Simulation summary

Within r²SCAN, triclinic La3(BO3)S3 in P-1 is found to have an energy of formation of -2.9 eV/atom. P-type carriers in orthorhombic Sc2TeSe2 in Immm was studied in r2SCAN + spin-orbit coupling (remark: The undoped crystal's own electrons and holes change the coefficient by 10 μV/K or more up to 10¹⁸ per cm³ at 900 K, and the second set's often at heavier doping and lower temperature too. Those values hang on the gap, and on giving electrons and holes the same relaxation time. r2SCAN usually makes a gap too narrow. HSE06 gives these bands a gap of 1.16 eV), where its Seebeck coefficient at 900 K (doping 1e+18 per cm³) equals 353 μV/K, its Seebeck coefficient at 900 K (doping 1e+19 per cm³) equals 352 μV/K, its Seebeck coefficient at 900 K (doping 1e+20 per cm³) equals 201 μV/K and its Seebeck coefficient at 900 K (doping 1e+21 per cm³) equals 102 μV/K.